Computed values

AgAuTi2 (I4/mmm, tetragonal); RPA@r2SCAN; ΔE_f -0.11 eV per atom
Si5Ge2Sn3 (Imm2, orthorhombic); r²SCAN; ΔE_f 0.12 eV per atom
HfZr2C2 (Immm); RPA@r2SCAN; ΔE_f -0.82 eV per atom
NiFeRh4Zr2 (Cmmm, orthorhombic); MACE-MPA-0 (machine-learned potential); ΔE_f -0.57 eV per atom
Cd6Mg2S5Se3 (P3m1, trigonal); PBEsol; ΔE_f -0.78 eV per atom
Pt3MoSi2 (P4/mmm, tetragonal); LDA; ΔE_f -0.25 eV per atom
TiZnCl6 (Fm-3m, cubic); r²SCAN; ΔE_f -1.46 eV per atom
Al5Pt4Ge (Cmmm, orthorhombic); LAK (remark: doubtful: it includes the strain energy of another functional's geometry); ΔE_f -0.68 eV per atom
Co3Ru5 (Im-3m, cubic); HSE06 (remark: doubtful: it includes the strain energy of another functional's geometry); ΔE_f 0.04 eV per atom
Hf2Zr2RuRh3 (P1); PBEsol; ΔE_f -0.76 eV per atom
Ir2La2MgLiSi4 (C222, orthorhombic); r²SCAN; ΔE_f -0.77 eV per atom
CdLaPTe (R-3m, rhombohedral); PBEsol; ΔE_f -0.83 eV per atom
Sn4ZnCa (Immm, orthorhombic); PET-OMat-S (machine-learned potential); ΔE_f -0.21 eV per atom
Pt5Re (P-62m, hexagonal); PET-OMAD-S (machine-learned potential); ΔE_f -0.06 eV per atom
RhNi3Y2B4C2 (C222, orthorhombic); r²SCAN; ΔE_f -0.64 eV per atom
Ba3SiSe (Imma, orthorhombic); r²SCAN; ΔE_f -1.07 eV per atom
Zr3S2Te2Se2 (P1, triclinic), ordered, space group P1, 53% unlike pairs; MACE-MPA-0 (machine-learned potential) (remark: doubtful: it includes the strain energy of another functional's geometry); ΔE_f -1.24 eV per atom
PbSrSi (Pnma, orthorhombic); r²SCAN; ΔE_f -0.26 eV per atom
Ti2PbSr3O9 (P-3m1, trigonal); LDA (remark: doubtful: it includes the strain energy of another functional's geometry); ΔE_f -2.98 eV per atom
Hg3STe2 (P1, triclinic); HSE06; ΔE_f -0.19 eV per atom
SnAl2BaO6 (P4/mmm, tetragonal); HSE06 (remark: doubtful: it includes the strain energy of another functional's geometry); ΔE_f -2.28 eV per atom
HgCu2GeSe3Te (Ama2, orthorhombic); BEEF-vdW (remark: doubtful: it includes the strain energy of another functional's geometry); ΔE_f -0.15 eV per atom
HfAg3KTe4 (P-43m, cubic); AM05; ΔE_f -0.46 eV per atom
AuBa2S2Br (R-3m, rhombohedral); vdW-DF (remark: doubtful: it includes the strain energy of another functional's geometry); ΔE_f -1.86 eV per atom
Mg3Zn3Se2Te4 (Cm, monoclinic); PBEsol; ΔE_f -0.67 eV per atom
CuYSTe (P21/c, monoclinic); PET-OMat-S (machine-learned potential); ΔE_f -1.17 eV per atom
Zn2WHf5 (I4/mmm, tetragonal); LDA (remark: doubtful: it relaxed to a cell whose proportions differ from the given one's by over 8%); ΔE_f -0.06 eV per atom
Al3In2As4Sb (Imm2, orthorhombic); PET-OMat-S (machine-learned potential); ΔE_f -0.30 eV per atom
CoZr2Sb (P21/m, monoclinic); HSE06; ΔE_f -0.51 eV per atom
CoIrRu4Si2 (P-4m2, tetragonal); r²SCAN (remark: doubtful); ΔE_f -0.04 eV per atom
ZrHf3O2Te2 (P3m1, trigonal); r²SCAN; ΔE_f -1.35 eV per atom
WTaS5 (C2/c, monoclinic); GAM; ΔE_f 0.07 eV per atom